DFT results

Crystal & Space group & Method & Result \\
\hline
La2In3SnTe6 & C2/m & r²SCAN+rVV10 & states at the Fermi level per eV per atom of its element (La 5d) 0.33; states at the Fermi level per eV per atom of its element (La 4f) 0.043; states at the Fermi level per eV per atom of its element (In 5s) 0.46; states at the Fermi level per eV per atom of its element (In 5p) 0.037; states at the Fermi level per eV per atom of its element (Sn 5s) 0.15; states at the Fermi level per eV per atom of its element (Sn 5p) 0.17 \\
Sc6AsN2S3 & C2/m & r²SCAN & shear modulus 83.6 GPa; Young's modulus 203 GPa; Poisson ratio 0.21; density 4.05 g/cm³; hydrostatic bulk modulus 117 GPa; universal anisotropy index 0.15 \\